Calculated properties

r²SCAN predicts that AlN with the flat-layer hexagonal structure, held unbuckled (epitaxially strained to the (0001) plane of the wurtzite phase at -1% biaxial strain) (remark: not checked against measurements) has a lattice constant a of 3.076 Å and a lattice constant c of 4.462 Å.

PBEsol on r²SCAN+rVV10 geometries gives rutile TiO2 with 6 Ti replaced by Ge in a supercell of 8 formula units (single SQS, zero stress, space group Imm2, ideal rutile axes with a ≤ b) (remark: not checked against measurements) a mean Born effective charge of Ti along a of 5.81 e, a mean Born effective charge of Ti along b of 5.81 e, a mean Born effective charge of Ti along c of 6.32 e, a mean Born effective charge of Ge along a of 4.27 e, a mean Born effective charge of Ge along b of 4.27 e and a mean Born effective charge of Ge along c of 4.74 e.

HSE06 on r²SCAN geometries predicts that an O atom (bonded to 3 In and 1 Zn; 2.91 Å from the defect) at interstitial H (charge -1; as H on metal; nearest metals In at 1.9 Å, Zn at 2.0 Å, In at 2.0 Å, Ga at 3.2 Å and In at 3.5 Å) in amorphous multicomponent oxide with In, Ga and Zn cations in a mole ratio of 4:1:1 (remark: such values missed their lab check; a learned potential made the glass; usually not the lowest form at this charge) has a quadrupole coupling C_Q of ¹⁷O of 3.22 MHz.

LC-ωPBE-D3(BJ)/SMD//B3LYP-D4 predicts that the aqueous cleavage of the Ge-H bond of GeH(GeH3)2-H (a cluster model of germanium) by OH⁻ with N(CH3)4⁺ (3 further explicit waters, etchant at 1 mol/L, its parts already together, direct path with no adduct) (remark: this method missed its lab check; the change with temperature is unreliable; rough, as its top isn't a saddle; ωB97M-V's barriers for Ge and SiGe are far above those from measured etch rates) has a log10 of the Eyring rate per bond in s⁻¹ (80 °C, 1 mol/L of preassociated etchant) of -5.6.

RPBE//PBE0-D3(BJ) predicts that the gas-phase reaction cyclo[C(CH2CH3)(SiI3)CHCHCHCH] → cyclo[CHCHCHCHCI(CH2CH3)] + SiI2 (remark: not checked against measurements) has a reaction enthalpy at 298 K of 199.5 kJ/mol.

HSE gives wurtzite Al0.75Sc0.25N co-doped with Si on 4.17% of cation sites and C on 4.17% of anion sites (cell and ions relaxed to zero stress, one Al34Sc12Si2C2N46 SQS cell, single ferroelectric domain) (remark: not checked against measurements) a piezoelectric constant e33 of 2.43 C/m², a piezoelectric constant e31 of -0.73 C/m², a piezoelectric constant e15 of -0.25 C/m² and a piezoelectric constant e31,f of a clamped film of -2.05 C/m².

transition-state theory on optB88-vdW//r²SCAN+rVV10 predicts that the reaction [C5H5N]* + Ru(tmm)(CO)3 → [C5H5N]Ru(tmm)(CO)2* + CO (Ru(tmm)(CO)3 = tricarbonyl(trimethylenemethane)ruthenium) at a full inhibitor layer of pyridine (bound by pyridine → pyridine*; 2.5 per nm²) on bare Ru(0001) (1.57 nm² cell, gas at 10 Pa) (remark: not checked against measurements; an unconfirmed saddle; with estimated vibrations) has a log10 of the rate constant of the reaction from the adsorbed state in s⁻¹ (250 °C) of -3.6.

r²SCAN gives the O_i–H_i center in 4H-CSi (P63mc) (4H polytype, charge +1, Cs symmetry, local vibrational mode: the 5th highest of 7) (remark: may lie within the host's longitudinal optical band) a share of the mode's kinetic energy (on a C 1.09 Å from the defect's H) of 0.51, a share of the mode's kinetic energy (on the defect's H) of 0.16, a share of the mode's kinetic energy (on a nearby Si, the higher in share of 2 such) of 0.10 and a share of the mode's kinetic energy (on a nearby Si, the lower in share of 2 such) of 0.10.

GGA-PBEsol predicts that the band of the symmetric Hf-O stretch of O bonded to two Hf (mixed with the skeletal bend at Hf bonded to three Cl and two O; one mode per cell) at the reacting site after the step Hf-O-H* + HfCl4 → Hf-O-HfCl3* + HCl (earlier: HfCl4 binds at O-H and loses Cl as HCl, then H2O replaces the grafted group's Cl with OH, releasing HCl (three times)) on α-cristobalite SiO2(101) slab bearing 4.9 single silanols (≡Si-OH) per square nanometer of surface (1.6 nm² supercell) (remark: not checked against measurements; the product may have lower forms; less sure, as it couples to atoms that were held; rough, from few k-points) has an infrared intensity (per cell, summed over both in-plane directions) of 21 km/mol.

r²SCAN predicts that vacancy-compensated Mg-doped Pca2₁ Hf0.5Zr0.5O2, Mg on 6.25% of cation sites and vacancies on 3.12% of O sites (single-domain (111) epitaxial film at 0% in-plane biaxial strain, single Hf15Zr15Mg2O62 SQS, 1 ∥ long axis, 3 ∥ polarization defined relative to the fluorite phase) (remark: not checked against measurements) has a piezoelectric constant e33 of -0.82 C/m², a piezoelectric constant e31 of -1.02 C/m², a piezoelectric constant e32 of -1.17 C/m², a piezoelectric constant e15 of -0.07 C/m² and a piezoelectric constant e24 of 0.67 C/m².

r²SCAN+rVV10 gives pseudomorphic Re on W(110) a lower principal misfit strain (positive if stretched) (against its own hcp (0001)) of -6.2 %, a higher principal misfit strain (positive if stretched) (against its own hcp (0001)) of 14.9 % and a biaxial misfit strain (positive if stretched) (against bcc (110) at the same volume per atom) of 2.7 %.

a collision-limit estimate on PBE0-D3(BJ) with Lindemann falloff predicts that the gas-phase reaction cyclo[C(CH2CH3)CH2CH2CHCHCH] → cyclo[C(CH2CH3)CH2CHCHCHCH] + H (remark: not checked against measurements) has a log10 of an upper bound on the rate constant in s⁻¹ (300 °C, in 100 Pa of N2) of -10.2.

a collision-limit estimate on CCSD(T)//PBE0-D3(BJ) predicts that the gas-phase reaction GeEtCl3 → GeCl3 + Et (remark: not checked against measurements) has a log10 of an upper bound on the high-pressure rate constant in s⁻¹ (200 °C) of -16.4, a log10 of an upper bound on the high-pressure rate constant in s⁻¹ (300 °C) of -10.1 and a log10 of an upper bound on the high-pressure rate constant in s⁻¹ (400 °C) of -5.7.

rev-vdW-DF2 gives the dissociation of Al(iPr-AMD)(C2H5)* into Al(C2H5)* and iPr-AMD* on the Al/Co-terminated CoAl(110) surface (iPr-amd: N,N'-diisopropylacetamidinate) (remark: this method missed its lab check) an activation barrier from the adsorbed reactant of 0.43 eV.

rev-vdW-DF2 gives a pseudomorphic V film on Au(110) (remark: the same calculation in r2SCAN+rVV10 missed its lab check on wetting) an energy per atom to add monolayer 1 from the unstrained bulk metal (negative if it wets) of 0.96 eV, a change in surface energy from the first monolayer, against the bulk metal of 1.27 J/m² and an energy per atom to bury the first monolayer under the substrate's top layer of -0.51 eV.

r²SCAN+rVV10 gives antipolar orthorhombic (Pbca) ZrO2 with Ge on 6.25% of the cation sites (clamped to the polar phase's (111) plane at 0% biaxial strain, in its own lowest orientation, one quasi-random Zr30Ge2O64 cell) (remark: not checked against measurements) an energy relative to the polar Pca21 film of 18.7 meV per formula unit.

transition-state theory on HSE06-D3(BJ)//r²SCAN+rVV10 gives 1,3-dimethylimidazol-2-ylidene adsorbed on amorphous Al2O3 film surface with an areal OH density of 7.2/nm² (1.11 nm² surface unit cell) (remark: not checked against measurements; one patch of a glass that a learned potential made; the slab has a lower form) a Arrhenius activation energy of molecular desorption (250 °C) of 1.73 eV, a log10 of the rate constant of molecular desorption in s⁻¹ (150 °C) of -2.7, a log10 of the rate constant of molecular desorption in s⁻¹ (250 °C) of 1.3, a log10 of the rate constant of molecular desorption in s⁻¹ (350 °C) of 4.0 and a log10 of the rate constant of molecular desorption in s⁻¹ (450 °C) of 5.9.

rev-vdW-DF2 gives adsorbed C2H6 on the Ru/Si-terminated (110) surface of CsCl-type RuSi a longest C-H bond length within the adsorbate of 1.11 Å and a C-C bond length within the adsorbate of 1.52 Å.

r²SCAN+rVV10 gives a free-standing (111) film of 6 cation layers cut from polar orthorhombic (Pca21) ZrO2 (polar axis c, 1×2 cell, with 2 × (OH⁻ added on the positive face and H⁺ added on the negative face) per 92 Å² cell) (remark: not checked against measurements) a surface energy (mean of both faces, relative to the crystal and free H2O at 0 K) of 1.2 J/m2, an energy relative to the bulk monoclinic (P21/c) phase and free H2O at 0 K of 312.2 meV per cation, an energy of the crystal that it was cut from relative to the bulk monoclinic (P21/c) phase of 34.8 meV per cation and an energy change from the bare film (per pair of charges put on the faces, taking up H2O, negative if favorable) of -2.589 eV.

HSE06 on r²SCAN geometries gives shear displacement of 1/2[1-10] across the (111) slip plane in CdTe (F-43m) (cut through the narrowly spaced double layer, i.e. the glide set) (remark: not checked against measurements; the cell has little or no gap) a unstable stacking fault energy (also relaxed sideways) of 492 mJ/m².

PBE0-D3(BJ) gives gaseous Al(CH3O)(CH3)2 a dipole moment of 0.93 D, a HOMO energy of -7.53 eV, a calculated HOMO-LUMO gap of 7.10 eV, a zero-point energy of 296.3 kJ/mol and a standard entropy at 298 K of 391 J/(mol K).

PBEsol (partly with r²SCAN force constants) + T-matrix and Boltzmann transport predicts that In_Be in wurtzite BeO (P63mc) (defects of charge +1, no scattering by free electrons or holes, mean over crystal directions) (remark: the same calculation in r2SCAN missed its lab check on dopants that give free carriers; the defect's scattering is probably a little low; from a small supercell, whose images affect the defect strongly) has a lattice thermal conductivity at 300 K (1e17 defects/cm³) of 370 W/(m K), a lattice thermal conductivity at 300 K (1e18 defects/cm³) of 360 W/(m K), a lattice thermal conductivity at 300 K (1e19 defects/cm³) of 310 W/(m K), a lattice thermal conductivity at 300 K (1e20 defects/cm³) of 156 W/(m K) and a lattice thermal conductivity at 300 K (1e21 defects/cm³) of 36.1 W/(m K).

HSE06 ΔSCF on r²SCAN+rVV10 geometries predicts that a C atom (in C2H5S; bonded to 3 H and C) of reacted EtSH (split into C2H5S (on Hf) and H (on O)) on clean monoclinic HfO2(001) slab (surface concentration Γ = 0.95 nm⁻²) (remark: not checked against measurements; the surface is metastable, as it has a lower form; other products may be lower) has a core-level C 1s binding-energy shift (relative to C bonded to 3 H and C in gaseous EtSH) of -0.70 eV.

r²SCAN+rVV10 predicts that Al0.75Sc0.25N (wurtzite), Ga content 8.33% of cation sites ((0001) thin film, in-plane biaxial strain 0%, one Al32Sc12Ga4N48 quasirandom supercell, homogeneous ferroelectric switching along the path through the planar h-BN-like configuration) (remark: this method missed its lab check; real films switch at far lower fields) has an intrinsic coercive field from the path's steepest slope (forward) of 28.0 MV/cm and an intrinsic coercive field from the path's steepest slope (backward) of 27.3 MV/cm.

rev-vdW-DF2 predicts that adsorbed CH3CH(C)NC(CH3)O on Co(0001) (remark: this method missed its lab check) has a formation energy (against CH4(g), NH3(g), H2O(g) and H2(g)) of 4.61 eV.

r²SCAN+rVV10 predicts that Nb on the W sublattice in 2D Janus WSSe (2H, free-standing monolayer) has a most stable charge with Fermi level in mid gap of -1 e.

r²SCAN+rVV10 gives one bismuth atom on free-standing graphene with a six-atom hole (one ring) whose 6 rim atoms are replaced by nitrogen (where the atom settles on the sheet) (remark: this method missed its lab check) a distance from the sheet's mid-plane of 0.00 Å.

harmonic transition-state theory on optB88-vdW//rev-vdW-DF2 gives the reaction NH* → H* + N* on Si-terminated Mo5Si3(110) (remark: the same calculation in rev-vdW-DF2 missed its lab check on barriers) a log10 of the forward rate constant in s⁻¹ (200 °C) of -2.2, a log10 of the forward rate constant in s⁻¹ (300 °C) of 0.5, a log10 of the forward rate constant in s⁻¹ (400 °C) of 2.4 and a log10 of the backward rate constant in s⁻¹ (300 °C, per site at unit coverages) of 1.4.

r²SCAN+rVV10 predicts that monoclinic ZrO2, space group P21/c, doped with neodymium (12.5% of cation sites) and containing 3.12% compensating oxygen vacancies (zero external stress, random alloy modelled by one Zr28Nd4O62 SQS) (remark: not checked against measurements) has a mean optical permittivity of 4.77.

LAK on r²SCAN geometries predicts that heavily doped InAs (F-43m) with 3.12% substitution of As by C ([C] = 5.6×10²⁰ cm⁻³) (ordered doping with neutral centers, lattice parameters constrained to undoped r2SCAN+rVV10 values, excluding spin-orbit coupling) (remark: the same calculation in HSE06 missed its lab check) has a calculated change in the band gap (undoped host with as many holes in jellium) of 0.004 eV, a rise of the absorption edge (undoped host with as many holes in jellium) of 0.357 eV, an optical effective mass (undoped host with as many holes in jellium) of 0.492 m_e and a unscreened plasma energy (undoped host with as many holes in jellium) of 1.25 eV.

rev-vdW-DF2 gives [Al(N(CH3)2)2(Me-amd)] adsorbed on a (110)-oriented NiAl substrate with a mixed Al/Ni terminating layer (Me-amd: N,N'-dimethylacetamidinate) (remark: this method missed its lab check on binding energies) a harmonic free energy of adsorption at 10 Pa (200 °C) of -0.34 eV, a harmonic free energy of adsorption at 10 Pa (300 °C) of 0.06 eV and a harmonic free energy of adsorption at 10 Pa (400 °C) of 0.45 eV.

B2GP-PLYP-D3(BJ)//ωB97X-D3(BJ) predicts that the gas-phase dissociative ionization e⁻ + InHCl2 → InCl2 + H⁺ + 2 e⁻ (remark: not checked against measurements) has a thermochemical threshold energy at 0 K of 16.32 eV.